First-principles data

Calculations on Cu8AgAu (space group P2/m) with PET-OMat-S (machine-learned potential) yield a bulk modulus K of 132 GPa.
With DFT-PBEsol, we obtain for L-Ta$_{3}$LiO$_{8}$ a bulk modulus K of 115 GPa.
With SevenNet-l3i5 (machine-learned potential), we obtain for PtMnGe (space group #194) a bulk modulus K of 108 GPa.
With DFT-r2SCAN, we obtain for MnPd3 (space group P63/mmc) a bulk modulus K of 161 GPa.
Calculations on Zr2PtIr3Si4 (space group P-4m2) with DFT-PBEsol yield a bulk modulus K of 221 GPa.
Calculations on GeGaSbSe (space group P3m1) with BLYP+D3 (remark: doubtful: it relaxed to a cell whose proportions differ from the given one's by over 8%) yield a bulk modulus K of 33 GPa.
Calculations on Cs4CrSnBr12 (space group R-3m) with MACE-MPA-0 (machine-learned potential) yield a bulk modulus K of 8 GPa.
Calculations on TaNb2Si6 (space group I212121) (I212121 order with 67% unlike pairs) with DFT-PBEsol yield a bulk modulus K of 191 GPa.